Calculated properties

Calculations on a Zn atom (bonded to 3 O and 1 H; to 4 O without the defect; 1.88 Å from the defect) at an O vacancy holding one H (charge +1; as H on metal; the missing O was bonded to 1 In, 2 Ga and 1 Zn; nearest metals Ga at 1.9 Å, Zn at 2.1 Å, In at 2.3 Å, Ga at 2.5 Å and Ga at 2.9 Å) in InGaZnO4 in the amorphous state with HSE06 on r2SCAN geometries (remark: such values missed their lab check; a learned potential made the glass) yield a ⁶⁷Zn quadrupole coupling constant (C_Q) of 31.0 MHz.